First-principles data

Calculations on the rubidium yttrium mercury chloride RbYHgCl6 in P-31c with r2SCAN+rVV10 yield an electric field gradient Vzz at Rb of -0.69 ×10²¹ V/m², a (Vxx − Vyy)/Vzz at the Rb site of 0.00, an abs(CQ) for Rb of 2.23 MHz, a highest NQR transition frequency for Rb of 1.11 MHz, an electric field gradient Vzz at Y of -0.54 ×10²¹ V/m² and a (Vxx − Vyy)/Vzz at the Y site of 0.00.